Computed values

YRe4Si2 [P42/mnm] | HSE12s | density of states within about 0.4 eV of the Fermi energy: 0.361 states/eV per atom
Lu₂TaNbO₈ [C2, #5] | PBEsol | formation energy from the elements: -3.28 eV per atom
NbPd₂Al [P4/mmm, #123], aluminum-site mercury, 1 out of 8 | r²SCAN+SOC (remark: doubtful: the average over energy may be far from the value at the Fermi level itself, and can even change the other way) | density of states within about 0.4 eV of the Fermi energy: 0.585 states/eV per atom
(100) Pd₄AgSn surface [C2/m, #12], 4.2 Å thick layer | HSE06 (remark: doubtful: it includes the strain energy of another functional's geometry) | surface formation energy: 1.36 J m⁻²
CaHgSn [P6₃mc, #186] | HSE06 | density of states within about 0.2 eV of the Fermi energy: 0.097 states/eV per atom
PtPdTe3Se [P3m1] | r²SCAN+D3(BJ) | density of states within about 0.2 eV of the Fermi energy: 0.468 states/eV per atom
(101̄0) Pb₂SnS₂Se surface [P3̄m1, #164], 10.9 Å thick layer | HISS | calculated min. direct gap: 1.352 eV
β-Cu₃V₂O₈, vanadium-site silicon, 1 out of 4 | HSE06 (remark: not the ground state; doubtful) | calculated widest DOS gap near the Fermi level EF: 1.655 eV [measured: undoped Cu3V2O8 (phase not stated): band gap = 2.28 eV (hydrothermal sample, PVP-assisted)]
VTlF2 [R-3m], (11-20) surface, 6.5 Å film | r²SCAN+D3(BJ)-ATM | density of states within about 0.2 eV of the Fermi energy: 0.257 states/eV per atom | DOS spin polarization near EF: 6.85 % | max. atomic spin moment ms: 2.388 μB
MgAg₂Cu [I4̄m2, #119] | r2SCAN | calculated energy band gap: 0.00 eV
(0001) Ag₈Cu surface [R3̄, #148], 6.9 Å thick layer | r2SCAN (remark: doubtful) | density of states within about 0.2 eV of the Fermi energy: 0.259 states/eV per atom
Zr₃In, (0001)-oriented slab, approx. thickness 10 Å, Al instead of the outermost In | v2-sregTM | vacuum work function: 4.11 eV